First-principles data

| compound | symmetry | case | theory | remark | transition level above valence band (-1/-2) [eV] | transition level below conduction band (-1/-2) [eV] | transition level above valence band (-2/-3) [eV] | transition level below conduction band (-2/-3) [eV] |
|---|---|---|---|---|---|---|---|---|
| copper niobium oxide CuNb3O8 | P2_1/c | iron substituting for niobium, Wyck. 4e, frac. coords [0.25, 0.75, 0.42] | DD-RSH-CAM | further charges may be stable | 2.16 | 0.38 | 2.35 | 0.19 |